Calculated properties

Compound  Symmetry  Case  Method  Remark  Result
NiSbTe  P213, #198  (110) surface plane, 8.9 Å film  r2SCAN  -  surface energy 0.65 J/m²
FePO4  P-1  neutral Li interstitial, 36-atom cell  r²SCAN+rVV10  doubtful  net spin moment of the cell 0.170 μB; largest spin moment on one atom 3.981 μB
double perovskite CuIrO6Sr2  -  (100) surface plane, 5.3 Å film  r2SCAN  not the ground state  mean distance to the nearest neighbour 1.951 Å; distance between the film's outermost nuclei 5.396 Å; shortest distance between two atoms 1.748 Å
P2S4Zr5  R-3m, #166  point defect C_P, 1 in 6  r²SCAN+D3(BJ)  -  substitution energy 1.16 eV